Computed values

trigonal CdMgTe2 [#156], biaxial ε_∥ = +0.8%, (0001) plane / GLLB-SC / hole mass (harmonic mean over directions) 0.338 m_e